DFT results

| formula | system | method | Ga-Ga distance [Å] | shortest Ga-H distance [Å] |
|---|---|---|---|---|
| gaseous [(GaH3)2]⁺ | doublet, in loosely held pieces, cation of: gallium trihydride dimer | ωB97X-D3(BJ) | 2.739 | 1.540 |
| gaseous [GaH3]2 | name: gallium trihydride dimer | ωB97X-D3(BJ) | 2.565 | 1.551 |